CuAu-ordered In0.5Ga0.5Sb (space group P-4m2, #115), neutral In monovacancy (VIn), relative to the pure elements, supercell of 32 atoms by DFT-PBE -> formation energy 2.15 eV
Cu3TeS3Cl (space group Cm), neutral Cu vacancy (site 1 of 2), under +0.5% of biaxial strain in the (11-20) plane, 32-atom cell, from the pure elements by DFT-r2SCAN (remark: doubtful: it includes the strain energy of another functional's geometry) -> formation energy 0.66 eV
trigonal AlSc2N3 (space group P-3m1, #164), neutral Al monovacancy (VAl), relative to the pure elements, supercell of 24 atoms by PET-OMat-S (machine-learned potential) -> formation energy 7.76 eV
rhombohedral manganese(II) sulfide (space group R-3m, #166), neutral S interstitial (S(i)), S-rich case, periodic cell with 28 atoms by SevenNet-0 (machine-learned potential) (remark: doubtful) -> formation energy 1.79 eV
monoclinic Al2Hf6CN (space group C2/m, #12), neutral Hf monovacancy (VHf) (next to 1 C and 1 N), relative to the pure elements, supercell of 30 atoms by DFT-PBE (remark: doubtful: it includes the strain energy of another functional's geometry) -> formation energy 4.04 eV
tetragonal CuCaO2 (space group P4/mmm, #123), neutral Ca on the Cu site (CaCu), relative to the pure elements, supercell of 32 atoms by PET-OMAD-S (machine-learned potential) -> formation energy -2.85 eV
NbSe2, neutral Nb vacancy in a sheet, 36-atom cell, Se-rich by DFT (LDA) -> formation energy 2.68 eV
cubic tungsten(VI) oxide, neutral W interstitial (W(i)), O-rich case, periodic cell with 32 atoms by DFT-PBE (remark: doubtful) -> formation energy 12.73 eV
orthorhombic Ni2CoTiSi2 (space group Pmc21, #26), neutral Si monovacancy (VSi) (next to 1 Co, 4 Ni and 4 Ti), relative to the pure elements, supercell of 24 atoms by DFT (LDA) -> formation energy 2.68 eV
trigonal ordered Si0.5Ge0.5 (space group P3m1, #156), neutral Ge monovacancy (VGe) (site 1 of 3), +1.5% biaxial strain in the (0001) plane (cubic {111}), 24-atom supercell, Ge-rich conditions by DFT-PBE (remark: doubtful: it includes the strain energy of another functional's geometry) -> formation energy 2.99 eV
orthorhombic ZrSc2SrO6 (space group Pmc21, #26), neutral Sc monovacancy (VSc), relative to the pure elements, supercell of 40 atoms by r²SCAN+rVV10 (remark: doubtful: it includes the strain energy of another functional's geometry) -> formation energy 13.79 eV
monoclinic ordered Sn0.5Si0.5O2 (space group P2, #3), neutral O monovacancy (VO) (site 1 of 6), relative to the pure elements, supercell of 36 atoms by DFT-PBEsol -> formation energy 3.90 eV